crystal  symmetry  case  theory  remark  result  experiment
monoclinic Na<sub>3</sub>FeF<sub>6</sub>  P2<sub>1</sub>/c  V<sub>F</sub><sup>×</sup> center (site 1 of 3), periodic cell with 40 atoms  DFT (PBEsol)  -  net spin magnetic moment per cell 19 μ_B; largest on-site spin moment 3.963 μ_B  -
rhombohedral MgTe  R-3m  Cd<sub>Mg</sub> center, substitution level 1/14  HSE06+D3(BJ)  -  substitution energy E<sub>sub</sub> 1.01 eV  -
tetragonal CrCuAl<sub>2</sub>  P4/mmm  Ti<sub>Cr</sub> center, substitution level 1/8  r2SCAN+rVV10  -  near-Fermi-level density of states (DOS, window half-width ≈ 0.4 eV) 0.464 states/eV per atom; spin polarization P close to the Fermi level 2.72 %; net spin magnetic moment per cell 17.15 μ_B; largest on-site spin moment 2.831 μ_B  -
trigonal Co<sub>7</sub>Pd<sub>2</sub>Ni<sub>5</sub>  P3m1  Al<sub>Co</sub> center (site 6 of 7), 14.3% Al substitution  DFT (PBEsol)  -  a-axis lattice constant 2.549 Å; unit-cell edge length c 28.13 Å; average distance from the impurity site to the 12 nearest atoms 2.502 Å; volumetric strain based on volume per atom 1.599 %  -
monoclinic Fe<sub>2</sub>Co<sub>3</sub>Ni<sub>4</sub>  C2/m  (001) facet, 10.5 Å thick  MEAM (force field)  -  E<sub>surf</sub> 2.11 J/m²  -
monoclinic YNi<sub>4</sub>Zn<sub>8</sub>  C2/m  N<sub>i</sub><sup>×</sup> center, supercell size: 26 atoms, reference: pure elements  r2SCAN meta-GGA  -  E<sub>f</sub> 0.18 eV  -
MgYNiCu  F-43m  neutral Ni vacancy, 32-atom cell  rMS-RPBEl  -  near-Fermi-level density of states (DOS, window half-width ≈ 0.4 eV) 0.657 states/eV per atom  -
tetragonal La<sub>12</sub>AgAl<sub>3</sub>  P4/mmm  -  DFT-LDA  -  near-Fermi-level density of states (DOS, window half-width ≈ 0.4 eV) 1.305 states/eV per atom  -
hexagonal MgCuP  P-62m  -  r2SCAN meta-GGA  -  formation energy per atom -0.50 eV per atom  -
scheelite YNbO<sub>4</sub>  -  Te<sub>Nb</sub> center, substitution level 1/10  r2SCAN meta-GGA  -  net spin magnetic moment per cell 1 μ_B; largest on-site spin moment 0.167 μ_B  -
monoclinic Au<sub>2</sub>Ag<sub>8</sub>In  C2/m  (100) facet, 14.2 Å thick  r2SCAN meta-GGA  -  E<sub>vac</sub> − E<sub>F</sub> 4.50 eV  -
tetragonal BaPt<sub>2</sub>P<sub>2</sub>  I4/mmm  P<sub>i</sub><sup>×</sup> center, periodic cell with 25 atoms  AM05  -  near-Fermi-level density of states (DOS, window half-width ≈ 0.4 eV) 0.394 states/eV per atom  -
orthorhombic ScGaAlN<sub>3</sub>  Cmc2<sub>1</sub>  -  r2SCAN meta-GGA  -  a-axis lattice constant 3.261 Å; unit-cell parameter b 17.32 Å; unit-cell edge length c 5.047 Å  -
hexagonal CrRh<sub>2</sub>  P6<sub>3</sub>/mmc  (0001) facet, 19.1 Å thick  DFT (PBEsol)  -  E<sub>vac</sub> − E<sub>F</sub> 4.65 eV  -
hexagonal Ta<sub>2</sub>CN  P-6m2  -  r2SCAN meta-GGA  -  a-axis lattice constant 2.994 Å; unit-cell edge length c 5.744 Å; D<sub>calc</sub> 14.45 g/cc; mean NN distance 2.241 Å; shortest nearest-neighbor distance 2.234 Å  -
trigonal Ti<sub>2</sub>CoNi<sub>2</sub>Si<sub>4</sub>  P3m1  (11-20) facet, 5.8 Å thick  DFT (PBEsol)  -  E<sub>vac</sub> − E<sub>F</sub> 4.42 eV  -
awaruite (Ni<sub>3</sub>Fe)  -  -  r2SCAN meta-GGA  -  near-Fermi-level density of states (DOS, window half-width ≈ 0.4 eV) 0.619 states/eV per atom; spin polarization P close to the Fermi level -58.75 %; largest on-site spin moment 3.136 μ_B  ordered moment 2.97 μB (Cu3Au type (L1_2), for Fe, 298 K, neutron diffraction and magnetization)
cubic WMn<sub>2</sub>Si  Fm-3m  -  PET-OMat-S (machine-learned potential)  -  longitudinal sound velocity v<sub>l</sub> (polycrystalline) 6.302 km/s; transverse wave speed c<sub>T</sub> in a polycrystalline solid 3.340 km/s; Debye temperature from elastic constants 483.0 K  -
tetragonal K<sub>2</sub>BeGeTe<sub>4</sub>  I-4  V<sub>Ge</sub><sup>×</sup> center, periodic cell with 32 atoms  DFT (PBEsol)  -  calculated largest gap near E<sub>F</sub> 0.869 eV; calculated occupied-unoccupied gap 0.869 eV  -
zinc-blende GaN  F-43m  B<sub>Ga</sub> center, substitution level 1/16  PET-OMat-S (machine-learned potential)  -  substitution energy E<sub>sub</sub> 0.25 eV  -
Pb3SnS4  P21/m  (010) surface, 4.1 Å film  SCAN+rVV10  -  E<sub>vac</sub> − E<sub>VBM</sub> 4.99 eV  -
cubic ordered In<sub>0.75</sub>Ga<sub>0.25</sub>  Pm-3m  -  LAK  -  near-Fermi-level density of states (DOS, window half-width ≈ 0.4 eV) 0.427 states/eV per atom  -
monoclinic Pb<sub>4</sub>Cd<sub>2</sub>Te<sub>3</sub>Se<sub>3</sub>  C2  -  r2SCAN meta-GGA  doubtful: the cell and its end members may not have kept one structure  ΔH<sub>mix</sub> relative to Pb<sub>2</sub>CdSe<sub>3</sub> (Immm) and Pb<sub>2</sub>CdTe<sub>3</sub> (Immm) 13.22 meV per atom  -
Mg2RhAl3  R-3m  -  BEEF-vdW  -  formation energy per atom -0.42 eV per atom  -
trigonal Mg<sub>2</sub>SiO<sub>4</sub>  P-3m1  Sn<sub>Si</sub> center, 12.5% Sn substitution  HSE06 hybrid DFT  -  a-axis lattice constant 5.963 Å; unit-cell edge length c 4.834 Å; average distance from the impurity site to the 4 nearest atoms 1.943 Å; volumetric strain based on volume per atom 1.806 %  -
melilite-type Be<sub>2</sub>Y<sub>2</sub>SiO<sub>7</sub>  -  (100) facet, 7.3 Å thick  HISS  -  electron affinity χ 1.18 eV  -
Zr2TiTe6  -  neutral Te vacancy (next to 2 Ti and 1 Zr) in a sheet, 27-atom cell  r2SCAN meta-GGA  -  E<sub>vac</sub> − E<sub>F</sub> 4.79 eV  -
tetragonal Au<sub>12</sub>CuIn<sub>3</sub>  P4/mmm  Sn<sub>In</sub> center (site 1 of 2), substitution level 1/6  DFT (PBEsol)  -  substitution energy E<sub>sub</sub> 0.38 eV  -
rock-salt ThC  Fm-3m  -  rMS-RPBEl  -  near-Fermi-level density of states (DOS, window half-width ≈ 0.2 eV) 0.445 states/eV per atom; mean carrier speed at the Fermi energy 4.136 10⁵ m/s  -
orthorhombic NbRu<sub>6</sub>Al<sub>5</sub>  Immm  (001) facet, 6.4 Å thick  r2SCAN+SOC  -  near-Fermi-level density of states (DOS, window half-width ≈ 0.2 eV) 0.723 states/eV per atom  -
NiTa2F12  P-1  -  rVV10  -  K<sub>0</sub> 23 GPa  -
Ba2CuZn  P63/mmc  (10-11) surface, 11.2 Å film  r2SCAN meta-GGA  -  mean NN distance 2.844 Å; slab thickness between the outermost nuclei 11.08 Å; shortest nearest-neighbor distance 2.493 Å  -